Calculated properties

1. CuNbO3 [P-1], (010) surface, 18.0 Å film: BEEF-vdW (remark: doubtful: it includes the strain energy of another functional's geometry) surface energy 0.56 J/m²
2. Mo2Cr intermetallic [P-3m1, trigonal], (0001)-oriented surface, t_film = 13.2 Å: SOGGA surface energy 3.47 J/m²